First-principles data

pyrite-type SiN₂ (001) surface, 6.7 Å film; r2SCAN meta-GGA; freestanding-film absorptance A(589 nm) 0.000 %; freestanding-film absorptance A(193 nm) 9.645 %